Calculations on AlB2-type lutetium diboride with revPBE+D3(BJ) (remark: doubtful) yield an elastic constant C13 of 78.56 GPa.
Calculations on HgMgS2 (#160) with LDA yield an elastic constant C13 of 45.39 GPa, an elastic constant C33 of 91.26 GPa, an elastic constant C44 of 14.32 GPa, a Poisson's ratio (Hill average) of 0.380, a longitudinal speed of sound in a polycrystal of 4.069 km/s and a transverse speed of sound in a polycrystal of 1.793 km/s.